{"formula": "Ca2YInTe5", "sg": "P21", "xc": "PET-OMAD-S (machine-learned potential)", "mean atomic volume [Å³/atom]": 31.0}
{"formula": "SrMg2", "sg": "P63/mmc, hexagonal", "xc": "MACE-MPA-0 (machine-learned potential)", "remark": "without LO-TO splitting", "highest Γ-point phonon frequency [cm⁻¹]": 219}
{"formula": "GaAl2P3", "sg": "Cmc21, orthorhombic", "case": "Cmc21 configuration, 56% heteroatomic pairs", "xc": "DFT-PBE", "mean atomic volume [Å³/atom]": 20.9}
{"formula": "BaSrHfZrO6", "sg": "F-43m, cubic", "case": "+2% biaxial strain parallel to (001)", "xc": "HSE06@PBE", "calculated electronic band gap [eV]": 5.09}
{"formula": "Cu", "sg": "Fm-3m", "case": "+3% biaxial strain in the (110) plane, other dimensions held", "xc": "GFN1-xTB (tight binding)", "E(ε) − E(0) [meV atom⁻¹]": 11.07, "mean in-plane stress (negative in compression) [GPa]": 3.931}
{"formula": "rock-salt LaSb", "sg": "Fm-3m", "case": "+2% biaxial strain in the (001) plane", "xc": "vdW-DF2", "remark": "without LO-TO splitting", "highest Γ-point phonon frequency [cm⁻¹]": 102}
{"formula": "scandium tantalate", "sg": "Cmmm, orthorhombic", "xc": "DFT-PBE", "ρ_calc [g/cm3]": 6.601, "mean nearest-neighbour (NN) spacing [Å]": 2.013, "a [Å]": 6.712, "unit-cell parameter b [Å]": 6.931, "unit-cell parameter c [Å]": 3.135, "⟨d⟩ from the Ta site to its 6 NNs [Å]": 2.013}
{"formula": "beta-sodium disulfide", "sg": "P63/mmc, hexagonal", "case": "at p = 6 GPa", "xc": "DFT-PBE", "a [Å]": 4.302, "unit-cell parameter c [Å]": 9.574, "ρ_calc [g/cm3]": 2.382, "mean nearest-neighbour (NN) spacing [Å]": 2.456, "shortest S–X distance (X in the first shell) [Å]": 2.152, "largest S–ligand distance in the first coordination shell [Å]": 2.152, "experiment": "NaS (β, Li2O2 type, P63/mmc) at ambient pressure: a = 4.494, c = 10.228 Å (X-ray diffraction), density = 2.05 g/cm³"}